DFT results

crystal  symmetry  functional  intensity reflection coefficient at 450 nm [%]  intensity reflection coefficient at 550 nm [%]  intensity reflection coefficient at 633 nm [%]  intensity reflection coefficient at 650 nm [%]
MgHfCuAu  F4̄3m  r2SCAN  37  40  52  54
Sr₂Pd₃Sb₃  Immm  r²SCAN+rVV10  43  39  42  42